Calculated properties

1. Si(111) whose top-layer Si atoms each carry one F, etch step (*Si)SiF3 + F2(g) → *SiF + SiF4(g) (F2 breaking the last Si-Si back bond; once the site has reacted with 2 F2), 1.15 nm² cell: r²SCAN+rVV10 (remark: this method missed its lab check on barriers; a higher saddle may lie on the way; a lower path may exist; an adsorbed atom starts beneath the surface; other bonds change too; the etchant has already bound at the start; the saddle covers only part of the step; the saddle may be that of another motion) reverse barrier (from the adsorbed products) 7.31 eV
2. otherwise H-covered Ge(001)-2×1, reaction GeH3* + H* → GeH2* + H2(g) (elimination from an adsorbed fragment; the group's H leaves with the other site's H) at the two atoms of one dimer (Ge-GeH3 and Ge-H), 2.56 nm² cell: rev-vdW-DF2//r²SCAN+rVV10 (remark: not checked against measurements; a lower path may exist; may be too high, as the path was followed without spin; the path's product lies well above the lowest) reverse barrier (from the adsorbed products) 0.36 eV
3. regular O atom near the interface of amorphous Al2O3 on β-Ga2O3(-201), 3.4 Å into the amorphous Al2O3 from interface 2, total charge +1, reaction: O-H → H on another O, sought towards the channel's middle: HSE06 (remark: one path at one site in one model; the products have a lower arrangement; not checked against measurements) reverse barrier 0.37 eV, reaction energy (final less initial state) 0.20 eV
4. oxygen vacancy near the a-HfO2/a-SiO2 interface, 1.5 Å into the amorphous SiO2 from interface 1, total charge +2, reaction: H in the O vacancy + H on a nearby anion → the vacancy + H2: HSE06 (remark: one path at one site in one model; more than one step, with one saddle converged; not checked against measurements) reverse barrier 1.32 eV
5. a Si dangling bond (backed by two C and one N) near the interface of nitrided SiO2 on 4H-SiC(11-20), 0.6 Å into the 4H-SiC from interface 2, total charge -1, reaction: Si-H → bare Si + H in a nearby bond: HISS (remark: one path at one site in one model; the bonds that change differ from those named; the same calculation in HSE06 missed its lab check) reverse barrier 0.33 eV
6. unsaturated bond on a Si atom bonded to three other Si atoms, close to the interface of Al2O3 on Si(001), 0.5 Å into the Si from interface 2, the lower (001) face of Si against Al2O3, total charge 0, reaction: Si• + HF → Si-F + H: HSE06 (remark: one path at one site in one model; the released atom ends up bonded, not free; an end point may not be fully relaxed; more than one step, with one saddle converged; the path dips below its end; the products have a lower arrangement; not checked against measurements) reverse barrier 0.68 eV
7. Au(111) + 7.7 F nm⁻² (terrace), etch step *AuF + *F → AuF2(g) (the Au is an adatom, and takes F from the terrace), 1.16 nm² cell: RPBE//r²SCAN+rVV10 (remark: not checked against measurements) reverse barrier (from the adsorbed products) 1.06 eV
8. Re(0001) + 1.0 F nm⁻² (terrace), etch step *ReO3 + *F → ReO3F(g) (the Re is an adatom, and takes F from the terrace), 1.05 nm² cell: rev-vdW-DF2//r²SCAN+rVV10 (remark: not checked against measurements; the product is barely a minimum) reverse barrier (from the adsorbed products) 0.03 eV
9. oxygen vacancy near the a-HfO2/a-In3GaZn2O8 interface, 1.2 Å into the amorphous HfO2 from interface 2, total charge +2, reaction: H in the O vacancy + H on a nearby anion → the vacancy + H2: HISS (remark: one path at one site in one model; an end point may not be fully relaxed; may include a change elsewhere in the stack; not checked against measurements) reverse barrier 0.28 eV
10. near-interface Si dangling bond (back bonds: 2 Si, 1 O) in a HfO2/SiO2/Si(001) stack, 0.5 Å into the Si from interface 4, the lower (001) face of Si against SiO2, total charge 0, reaction: Si-H → bare Si + H on a nearby anion: HSE06 (remark: one path at one site in one model; the products have a lower arrangement; this method missed its lab check) reverse barrier 0.05 eV, reaction energy (final less initial state) 2.60 eV
11. oxygen vacancy near the a-HfO2/a-InGaZnO4 interface, 0.5 Å into the amorphous InGaZnO4 from interface 2, total charge +2, reaction: H in the O vacancy + H on a nearby anion → the vacancy + H2: HISS (remark: one path at one site in one model; not checked against measurements) reverse barrier 0.27 eV
12. silanol-terminated SiO2(101) in the α-cristobalite structure, αOH = 4.9 OH/nm² (single silanols only), reaction O-Hf(NEtMe)3* + H2Se → O-Hf(NEtMe)2(SeH)* + HNEtMe (co-reactant's ligand exchange; following O-H* + Hf(NEtMe)4 → O-Hf(NEtMe)3* + HNEtMe; the grafted Hf is bonded to one O and one OH of the surface), 1.63 nm² cell: ωB97M-V//r²SCAN+rVV10 (remark: r2SCAN+rVV10 missed its lab check on barriers; a lower path may exist; other bonds change too) reverse barrier (from the adsorbed products) 1.05 eV
13. oxygen vacancy near the a-Al2O3/a-InGa3Zn2O8 interface, 6.7 Å into the amorphous InGa3Zn2O8 from interface 2, total charge +1, reaction: H in the O vacancy → the vacancy + H on a nearby anion: HSE06 (remark: one path at one site in one model; more than one step, with one saddle converged; the products have a lower arrangement; not checked against measurements) reverse barrier 1.70 eV
14. H-covered GaN(000-1), reaction H* + H* → H2(g) (recombinative desorption) at two neighbouring top atoms (N-H and N-H), H on three top atoms in four, 1.05 nm² cell: HSE06-D3(BJ)//r²SCAN+rVV10 (remark: r2SCAN+rVV10 missed its lab check on barriers; a lower path may exist; a spin crossing wasn't calculated; an unconfirmed saddle; its electronic state is in doubt) reverse barrier (from the adsorbed products) 0.72 eV
15. clean AlN(0001)-2×2 with Al adatoms, reaction GeH4(g) → GeH3* + H* (dissociative adsorption; GeH3 goes to the Al rest atom and H to the Al adatom) at an adatom and the nearest rest atom (bare Al and bare Al), 1.00 nm² cell: rev-vdW-DF2//r²SCAN+rVV10 (remark: r2SCAN+rVV10 missed its lab check on barriers; one fragment hasn't reached its own site; other bonds change too; the product isn't quite the equation's) reverse barrier 1.32 eV
16. pristine In0.5Ga0.5As(110) surface, etch step *AsH2 + *AsH → *As + AsH3(g) (AsH3 forming from AsH2 and a neighbouring AsH; once the site has reacted with 3 HF), 1.46 nm² cell: HSE06-D3(BJ)//r²SCAN+rVV10 (remark: not checked against measurements; a higher saddle may lie on the way; the alloy is an ordered stand-in; the initial surface may have a lower form; the saddle covers only a later part of the step; the saddle covers only part of the step) reverse barrier (from the adsorbed products) 0.21 eV